{"compound": "TaWTe4", "system": "2D slab", "method": "DFT-PBE", "lattice parameter a [Å]": 3.614, "b [Å]": 6.261, "nearest-neighbor distance averaged over all atoms [Å]": 2.759, "thickness excluding van der Waals radii [Å]": 3.813, "shortest bond length from Ta to its first coordination sphere [Å]": 2.793, "longest Ta–neighbour distance in the first coordination sphere [Å]": 2.829}
{"compound": "In2GaSb2As", "space_group": "P3m1", "method": "DFT-HSE06", "computed bandgap [eV]": 0.00}
{"compound": "Hg3Bi2S2Cl8", "space_group": "C2/m", "method": "PET-OMAD-S+D3(BJ) (machine-learned potential)", "E_f [eV atom⁻¹]": -0.84}
{"compound": "Co2PtPd2Ni3", "space_group": "Pmm2", "method": "EAM (force field)", "average volume per atom [Å³ per atom]": 12.4}